Calculated properties

We ran LDA on orthorhombic AlBr2Pb2Pd3 (Imm2) (pressurized to 4.5 GPa) and found that its electronic density of states near the Fermi level (within about 0.2 eV) is 0.351 states/eV per atom.